First-principles data

Formula, System, Method, Remark, Result
a free-standing (111) film of 5 cation layers cut from polar orthorhombic (Pca21) ZrO2, "polar axis c, with 3 H2O taken up on each face per 46 Å² cell", PBEsol on r2SCAN+rVV10 geometries, not checked against measurements; sensitive to the arrangement of H, E_vac(P+ face) − E_vac(P− face) -1.57 eV
a free-standing (101) film of 7 cation layers cut from polar orthorhombic (Pca21) HfO2, "polar axis c, bare", PBEsol on r2SCAN+rVV10 geometries, not checked against measurements; it may have no barrier to the lower form; only metastable, E_vac(P+ face) − E_vac(P− face) -2.12 eV
vacuum-separated Hf0.5Zr0.5O2 (111) slab containing 5 cation planes and constructed from the non-centrosymmetric orthorhombic structure (space group Pca2_1), "polarization along the c axis, alternating Hf/Zr layers, per 45 Å² surface cell: 2 adsorbed H2O per side, 1 H⁺ moved from the positive to the negative side", r2SCAN+rVV10, not checked against measurements; sensitive to the arrangement of H, "E_vac(P+ face) − E_vac(P− face) -0.06 eV; ionisation energy minus that of the adsorbate-free film (taken from the bulk valence band edge, mean of both sides) -1.08 eV"